## beta-InSe [P6₃/mmc], 2D form, 1 layer
r2SCAN+D3(BJ)-ATM results
E_form: -0.6 eV/atom

## TiVO4 [Cmmm]
PET-OMat-S (machine-learned potential) results
mean atomic volume: 11 Å3/atom